Q: What does RPBE give for C migration along the Σ9 (114)[1-10] symmetrical tilt grain boundary in fcc Ir (remark: the same calculation in r2SCAN missed its lab check)?
A: The relative energy of substitutional C, referenced to the most stable C state there is 1.17 eV and the relative energy of interstitial C, referenced to the most stable C state there is 0.00 eV.

Task: estimate the RPBE result for C diffusion along the coincidence interface of Mo(110) with Ti-terminated TiN(111) (matched at 14:13 surface cells, rotated by 0.8°, TiN strained by 0.2% and -2.7%) (remark: the same calculation in r2SCAN missed its lab check; an idealized interface).
Answer: relative energy of substitutional C, referenced to the most stable C state there 2.67 eV and relative energy of interstitial C, referenced to the most stable C state there 0.00 eV

Q: What does GGA-PBEsol give for C diffusion along the coincidence interface of Ru(0001) with N-terminated wurtzite AlN(000-1) (matched at 4:3 surface cells, rotated by 30°, AlN strained by 0.5% and 0.5%) (remark: the same calculation in r2SCAN missed its lab check; an idealized interface)?
A: The relative energy of substitutional C, referenced to the most stable C state there is 0.82 eV and the relative energy of interstitial C, referenced to the most stable C state there is 0.00 eV.